Simulation summary

HSE06 ΔSCF predicts that an added F atom (bonded to 1 C at 1.33 Å; 1.7 Å into the amorphous SiO2 from the interface at the Si face (0001) of 4H-SiC) at a C dangling bond (backed by three Si, a C adatom over a second-layer C) with added F (charge 0; 1.1 Å into the amorphous SiO2 from the interface at the Si face (0001) of 4H-SiC) in a stack of 4H-SiC with SiO₂ films on its polar faces (remark: atoms' shifts narrowly missed their lab check; one small model of the interface) has a core-level F 1s binding energy (from the valence band maximum of 4H-SiC, calibrated to one measured line) of 684.05 eV.
r2SCAN ΔSCF on HSE06 geometries gives an added F atom (bonded to 1 Si at 1.64 Å; 1.5 Å into the Si from the interface) at a regular Si-Si bond with added 2 F (charge 0; 1.3 Å into the Si from the interface) in a stack of nitrided SiO2 on Si(001) (remark: atoms' shifts narrowly missed their lab check; one small model of the interface) a core-level F 1s binding energy (from the valence band maximum of Si, calibrated to one measured line) of 685.49 eV.
r2SCAN ΔSCF on r2SCAN+rVV10 geometries predicts that an F atom (bonded to Hf of the surface) of reacted MoF6 (split into F5Mo (on Hf and O) and F (on Hf)) on clean m-HfO₂(1̄11) (coverage 0.76 per nm²) (remark: its lab check passed, but had no case like this; other products may be lower) has a core-level F 1s binding energy (from the vacuum level of the adsorbate-free surface, calibrated to one measured line) of 689.09 eV.
r2SCAN ΔSCF on r2SCAN+rVV10 geometries gives an F atom (in F4HOW; bonded to W; one of 4 alike) of the adsorbed product of the step O-WF5* + H2O → O-WF4(OH)* + HF (earlier: WF6 binds at O-H and loses F as HF) on α-cristobalite SiO2(101) with 4.9 single silanols per nm² (coverage 0.61 per nm²) (remark: its lab check passed, but had no case like this; the product may have lower forms; less sure, as electrons probably drifted into a level that the hole pulls down) a core-level F 1s binding energy (from the vacuum level of the adsorbate-free surface, calibrated to one measured line) of 691.31 eV.
PBEsol ΔSCF on r2SCAN+rVV10 geometries predicts that an F atom (bonded to Al; one of 3 alike) of gaseous aluminium trifluoride (AlF3) (isolated molecule) (remark: its lab check passed, but lacked some of these elements) has a core-level F 1s binding energy (from the vacuum level, calibrated to one measured line) of 693.15 eV and a core-level F 1s binding-energy shift (relative to F bonded to H in gaseous HF) of -1.16 eV.
HSE06 ΔSCF on r2SCAN+rVV10 geometries predicts that an F atom (bonded to Br; accepting 2 H bonds from O; one of 3 alike) of intact adsorbed BrF3 on (0001)-oriented α-Al₂O₃ with its surface hydroxylated to 15.3 bridging OH per nm² (coverage 0.73 per nm²) (remark: its lab check passed, but had no case like this; less sure, as electrons probably drifted into a level that the hole pulls down) has a core-level F 1s binding energy (from the vacuum level of the adsorbate-free surface, calibrated to one measured line) of 689.14 eV.
r2SCAN ΔSCF on r2SCAN+rVV10 geometries gives an F atom (in C4F6; bonded to C, and to Ta of the surface; one of 2 alike) of reacted octafluorocyclobutane (split into C4F6 (on Ta) and 2 × F (on Ta)) on clean, distorted cubic TaN(100) surface (coverage 0.65 per nm²) (remark: its lab check passed, but had no case like this; the thin slab distorts; the surface is metastable, as it has a lower form; the slab is probably too thin, so it may be 0.4 eV off; other products may be lower) a core-level F 1s binding energy (from the Fermi level, calibrated to one measured line) of 688.51 eV.
RPBE ΔSCF on r2SCAN+rVV10 geometries gives an F atom (bonded to W; one of 3 alike) of intact adsorbed WF6 on bare Rh(111) (coverage 1.01 per nm²) (remark: its lab check passed, but had no case like this) a core-level F 1s binding energy (from the Fermi level, calibrated to one measured line) of 683.66 eV.
HSE06 ΔSCF on r2SCAN+rVV10 geometries predicts that an F atom (bonded to Nb; F-Nb 1.84 Å; one of 3 alike) of gaseous niobium pentafluoride (NbF5) (isolated molecule) (remark: its lab check passed, but lacked some of these elements) has a core-level F 1s binding energy (from the vacuum level, calibrated to one measured line) of 693.32 eV and a core-level F 1s binding-energy shift (relative to F bonded to H in gaseous HF) of -0.99 eV.
r2SCAN ΔSCF on r2SCAN+rVV10 geometries predicts that an F atom (in C4F6, which has no bond to the surface; bonded to C; F-C 1.35 Å; one of 4 alike) of reacted octafluorocyclobutane (split into C4F6 (with no bond to the surface) and 2 × F (on Si)) on clean Si(100)-p(2×2) with buckled dimers (coverage 0.85 per nm²) (remark: its lab check passed, but had no case like this; other products may be lower) has a core-level F 1s binding energy (from the vacuum level of the adsorbate-free surface, calibrated to one measured line) of 693.12 eV.
PBEsol ΔSCF on r2SCAN+rVV10 geometries gives an F atom (in C5HF6O2, which has no bond to the surface; bonded to C; one of 6 alike) of reacted hexafluoroacetylacetone (enol) (split into C5HF6O2 (with no bond to the surface) and H (on N)) on AlN(0001) with its top Al layer fully capped by NH₂ and NH₃ in a 3:1 ratio (coverage 1.00 per nm²) (remark: its lab check passed, but had no case like this; the slab has an unscreened polarization field; the slab's own field lowers the top's lines by roughly 0.55 eV against the substrate's; other products may be lower) a core-level F 1s binding energy (from the vacuum level of the adsorbate-free surface, calibrated to one measured line) of 691.84 eV.
LAK ΔSCF on r2SCAN geometries predicts that an added F atom (bonded to 2 Hf at 2.02 to 2.10 Å with an angle of 108°; 2.6 Å into the monoclinic HfO2(010) from the electrode's outer plane) at interstitial F (2.6 Å into the monoclinic HfO2(010) from the electrode's outer plane) in a stack of monoclinic HfO₂(010) sandwiched between TiN(001) electrodes with an excess of 3.7 O atoms/nm² (remark: atoms' shifts narrowly missed their lab check; one small model of the interface; includes a wider rearrangement of the stack; the oxide's binding energies are probably too high) has a core-level F 1s binding energy (from the Fermi level, calibrated to one measured line) of 685.17 eV.
r2SCAN ΔSCF on r2SCAN+rVV10 geometries predicts that an F atom (in F4H2MoN; bonded to Mo) of the adsorbed product of the step N-MoF5* + NH3 → N-MoF4(NH2)* + HF (earlier: MoF6 binds at N-H and loses F as HF) on β-Si₃N₄(0001) (6.0 NH₂/nm², 6.0 NH/nm²) (coverage 0.67 per nm²) (remark: its lab check passed, but had no case like this; the product may have lower forms; less sure, as electrons probably drifted into a level that the hole pulls down) has a core-level F 1s binding energy (from the vacuum level of the adsorbate-free surface, calibrated to one measured line) of 686.94 eV.
HSE06 ΔSCF on r2SCAN+rVV10 geometries predicts that an F atom (bonded to 2 Zr of the surface) of reacted hexafluorobutadiene (split into C4F4 (on O and Zr) and 2 × F (on Zr)) on clean m-ZrO₂(1̄11) (coverage 0.75 per nm²) (remark: its lab check passed, but had no case like this; other products may be lower) has a core-level F 1s binding energy (from the vacuum level of the adsorbate-free surface, calibrated to one measured line) of 688.95 eV.
r2SCAN ΔSCF on r2SCAN+rVV10 geometries predicts that an F atom (bonded to Ge of the surface) of reacted XeF2 (split into Xe (with no bond to the surface), F (on Si) and F (on Ge)) on Si₀.₅Ge₀.₅(100)-(2×1) with the dangling bond of every dimer atom saturated by one H (coverage 0.82 per nm²) (remark: its lab check passed, but had no case like this; one random arrangement of the alloy; other products may be lower) has a core-level F 1s binding energy (from the vacuum level of the adsorbate-free surface, calibrated to one measured line) of 688.87 eV.
r2SCAN ΔSCF on r2SCAN+rVV10 geometries predicts that an F atom (bonded to Ti of the surface; one of 3 alike) of reacted SF6 (split into F3S (on Si) and 3 × F (on Ti)) on clean C54-TiSi₂(001) (coverage 0.64 per nm²) (remark: its lab check passed, but had no case like this; the thin slab distorts; the surface is metastable, as it has a lower form; other products may be lower) has a core-level F 1s binding energy (from the Fermi level, calibrated to one measured line) of 683.83 eV.
RPBE ΔSCF on r2SCAN+rVV10 geometries predicts that an F atom (in F3Ge; bonded to Ge, and to Cu of the surface; one of 2 alike) of reacted GeF4 (split into F3Ge (on Cu) and F (on Cu)) on adsorbate-free Cu (111) facet (coverage 1.14 per nm²) (remark: its lab check passed, but had no case like this; other products may be lower) has a core-level F 1s binding energy (from the Fermi level, calibrated to one measured line) of 684.05 eV.
PBEsol ΔSCF on r2SCAN+rVV10 geometries gives an F atom (bonded to Mg of the surface) of reacted CF2 (split into CO (with O from the slab, on Mg) and 2 × F (on Mg)) on bare (100) face of MgO (coverage 0.71 per nm²) (remark: its lab check passed, but had no case like this; other products may be lower) a core-level F 1s binding energy (from the vacuum level of the adsorbate-free surface, calibrated to one measured line) of 687.01 eV.
PBEsol ΔSCF on r2SCAN+rVV10 geometries predicts that an F atom (bonded to Hf; one of 2 alike) of intact adsorbed HfF4 on Mo(110), with half a layer of O in threefold hollows (2×1) (coverage 0.89 per nm²) (remark: its lab check passed, but had no case like this) has a core-level F 1s binding energy (from the Fermi level, calibrated to one measured line) of 684.88 eV.
PBEsol ΔSCF on r2SCAN+rVV10 geometries predicts that a surface F atom (bonded to Hf of the adsorbate; level with the adsorbate-free surface's top heavy atom) beside reacted HfCl4 (split into Cl3Hf (on F, O and Zn) and Cl (on Zn)) on fluorinated wurtzite ZnO(10-10), with 11.9 F per nm² (coverage 0.75 per nm²) (remark: its lab check passed, but had no case like this; the surface is metastable, as it has a lower form; other products may be lower) has a core-level F 1s binding energy (from the vacuum level of the adsorbate-free surface, calibrated to one measured line) of 691.47 eV.
HSE06 ΔSCF on r2SCAN+rVV10 geometries predicts that an F atom (bonded to Si, and to In of the surface) of intact adsorbed SiF4 on bare non-crystalline InGaZnO₄ (coverage 0.86 per nm²) (remark: its lab check passed, but had no case like this; one small patch, and a learned potential made the glass) has a core-level F 1s binding energy (from the vacuum level of the adsorbate-free surface, calibrated to one measured line) of 691.41 eV.
RPBE ΔSCF on r2SCAN+rVV10 geometries predicts that an F atom (bonded to W; one of 4 alike) of gaseous tetrafluorooxotungsten (WOF4) (isolated molecule) (remark: its lab check passed, but lacked some of these elements) has a core-level F 1s binding energy (from the vacuum level, calibrated to one measured line) of 692.92 eV and a core-level F 1s binding-energy shift (relative to F bonded to H in gaseous HF) of -1.39 eV.
r2SCAN ΔSCF on r2SCAN+rVV10 geometries predicts that an F atom (bonded to Al of the surface) of reacted WF6 (split into F5W (on Al) and F (on Al)) on adsorbate-free Al (111) facet (coverage 0.91 per nm²) (remark: its lab check passed, but had no case like this; other products may be lower) has a core-level F 1s binding energy (from the Fermi level, calibrated to one measured line) of 683.61 eV.
PBEsol ΔSCF on r2SCAN+rVV10 geometries predicts that an F atom (bonded to P of the surface) of reacted XeF2 (split into Xe (with no bond to the surface), F (on P) and F (on In)) on bare (110) face of InP (coverage 0.68 per nm²) (remark: its lab check passed, but had no case like this; other products may be lower) has a core-level F 1s binding energy (from the vacuum level of the adsorbate-free surface, calibrated to one measured line) of 690.70 eV.